Simulation summary

When MgZn₂O₃ (I4̄m2) (+2% equibiaxial strain in (001)) is calculated with rigid-ion Morse (force field), the average volume per atom is 11.9 A^3/atom.